Calculated properties

decomposition of adsorbed CH₂CHCH to adsorbed C₂H₂ and adsorbed CH₂ on Co/Si-terminated CoSi₂(110) / rev-vdW-DF2 / C···C distance in the TS, breaking bond 2.10 Å / rigid-slab imaginary frequency at the first-order saddle point, given as a positive number 247 1/cm / net atomic Bader charges summed over the adsorbate in the transition state -2.11 e / E_ZPE(TS) − E_ZPE(IS) -0.09 eV
the reaction CH2CH* → CH2* + CH* on Al/Cu-terminated θ-CuAl2(101) / rev-vdW-DF2 (remark: the barrier may be too low, as DFT didn't follow the whole path) / C···C distance in the TS, breaking bond 2.31 Å / rigid-slab imaginary frequency at the first-order saddle point, given as a positive number 144 1/cm / net atomic Bader charges summed over the adsorbate in the transition state -2.10 e / E_ZPE(TS) − E_ZPE(IS) -0.11 eV